First-principles data

With r²SCAN on r²SCAN+rVV10 geometries, we obtain for a Ru atom (in a molecule with no bond to the surface; bonded to 8 C) of intact adsorbed RuCpEt(CO)2 on amorphous SiO2 with 4.1 OH per nm² (coverage 0.69 per nm²) (remark: one small patch, and a learned potential made the glass; the surface is metastable, as it has a lower form) a net Bader charge of the ruthenium atom in the ground state of 0.76 e, a Bader charge of Ru with the core hole (hole charge included) of 0.41 e and a number of electrons gained by the adsorbate on core-hole formation from Bader analysis, which overestimates the charge transfer of 0.05. Calculations on an O atom (neighbours Ga at 1.86 Å (which has 4 O), Zn at 1.99 Å (4 O), In at 2.34 Å (6 O), In at 2.44 Å (5 O); 2.9 Å from the defect) at an O vacancy holding one H (charge -1; as H on metal; the missing O was bonded to 2 In and 1 Zn; nearest metals Zn at 1.8 Å, In at 2.3 Å, In at 2.3 Å, Ga at 3.2 Å and Ga at 3.7 Å) in low-density non-crystalline InGaZnO4 (mass density 4.75 g/cm³) with HSE06 ΔSCF on r²SCAN geometries (remark: not checked against measurements; a learned potential made the glass; metals trap two of the electrons, and in HSE06 such forms are almost never as stable as charge +1; without the cell's charged background, about 0.2 eV higher per unit of positive charge) yield an O 1s binding energy relative to the average for oxygen in the defect-free film of -0.61 eV.